First-principles data

Task: estimate the DFT (r2SCAN) result for zinc indium tin oxide (ZnIn2SnO6) (#146).
Answer: high-frequency dielectric constant ε_∞ (r2SCAN) 4.35

Task: estimate the DFT (r2SCAN) result for zinc beryllium oxide (Zn2BeO3) (#9).
Answer: high-frequency dielectric constant ε_∞ (r2SCAN) 3.77

Task: estimate the DFT (r2SCAN) result for lutetium aluminum oxide (Lu3AlO6) (#148).
Answer: high-frequency dielectric constant ε_∞ (r2SCAN) 3.72

Task: estimate the DFT (r2SCAN) result for calcium gallium phosphide (CaGa2P2) (#194).
Answer: high-frequency dielectric constant ε_∞ (r2SCAN) 10.42

Q: What does DFT (r2SCAN) give for In3Al8SbP12 (#1)?
A: The high-frequency dielectric constant ε_∞ (r2SCAN) is 9.74.

Q: What does DFT (r2SCAN) give for Ag2In2TeS3 (#5)?
A: The high-frequency dielectric constant ε_∞ (r2SCAN) is 7.42.

Q: What does DFT (r2SCAN) give for La2HgO4 (C2/m)?
A: The high-frequency dielectric constant ε_∞ (r2SCAN) is 4.34.

Q: What does DFT (r2SCAN) give for copper tantalum oxide (CuTaO3) (#12)?
A: The high-frequency dielectric constant ε_∞ (r2SCAN) is 4.90.